First-principles data

Ge2O3, 2D sheet
functional: LAK
CBM depth below vacuum: 1.7 eV

monoclinic Ga2Sc5N7 (#12), (1 0 0) surface plane, t_film = 9.8 Å
functional: TASK
CBM depth below vacuum: 3.1 eV

trigonal ZnHgSeTe (#156), (11-20) surface plane, t_film = 6.4 Å
functional: GGA-PBEsol
CBM depth below vacuum: 4.0 eV

Au5BiS4 (P-1), (100) surface, 12.1 Å film
functional: r²SCAN
CBM depth below vacuum: 4.7 eV

orthorhombic WLa2N4 (#70), (0 0 1) surface plane, t_film = 16.4 Å
functional: GGA-PBEsol
CBM depth below vacuum: 3.8 eV

tetragonal Al2BaTe4 (#125), (1 0 0) surface plane, t_film = 4.2 Å
functional: r²SCAN
CBM depth below vacuum: 3.0 eV

monoclinic In5As2Sb3 (#8), (0 1 0) surface plane, t_film = 4.5 Å
functional: EV93
CBM depth below vacuum: 3.2 eV

monoclinic SiGe2N4 (#11), (0 1 0) surface plane, t_film = 7.6 Å
functional: SCAN
CBM depth below vacuum: 4.9 eV

SrScCuTe3 (Cmcm), (110) surface, 4.0 Å film
functional: WC
CBM depth below vacuum: 3.7 eV

monoclinic AuKCl4 (#14), (0 0 1) surface plane, t_film = 6.0 Å
functional: GGA-PBEsol
CBM depth below vacuum: 5.0 eV

scheelite SrWO4 (I41/a), (101) surface, 9.8 Å film
functional: HLE16
CBM depth below vacuum: 2.9 eV

tetragonal Ga5As4Sb (#119), (1 0 0) surface plane, t_film = 6.1 Å
functional: HISS
CBM depth below vacuum: 4.6 eV

tetragonal Bi2SnMg (#122), (1 1 0) surface plane, t_film = 14.2 Å
functional: rev-vdW-DF2
CBM depth below vacuum: 4.4 eV

Cs2LiSb (Cmcm), (010) surface, 17.5 Å film
functional: HSE
CBM depth below vacuum: 1.7 eV

monoclinic HgP2 (#8), (11-20) surface plane, t_film = 6.7 Å
functional: HISS+SOC
CBM depth below vacuum: 5.0 eV

IrAsTe (P21/c), (001) surface, 12.4 Å film
functional: HSE
CBM depth below vacuum: 4.5 eV

orthorhombic ZrLi2O3 (#65), (1 0 0) surface plane, t_film = 10.5 Å
functional: SCAN
CBM depth below vacuum: 2.2 eV

AlTiTaO6 (P42nm), (100) surface, 9.2 Å film
functional: r²SCAN
CBM depth below vacuum: 5.3 eV

rock salt NaCl (#225), (0 0 1) surface plane, t_film = 8.4 Å
functional: r²SCAN
CBM depth below vacuum: 1.1 eV
experimental value: NaCl (rock salt, Fm-3m): electron affinity 0.5 eV (single crystal, from lowering of Na work function at Na colloids in NaCl, photoconductivity versus photoemission threshold)

rhombohedral BiMgO3 (#148), (11-20) surface plane, t_film = 8.4 Å
functional: r²SCAN
CBM depth below vacuum: 4.9 eV

SrSeO4 (I41/a), (001) surface, 12.1 Å film
functional: HSE03
CBM depth below vacuum: 2.8 eV

Cu2CrSe4 (I-42m), sheet, 3 layers
functional: HSE
CBM depth below vacuum: 4.5 eV

2H-WTe2 (P63/mmc), sheet, 4 layers
functional: rev-vdW-DF2
CBM depth below vacuum: 4.0 eV

FeAsSe (P21/c), (010) surface, 5.8 Å film
functional: r²SCAN
CBM depth below vacuum: 4.6 eV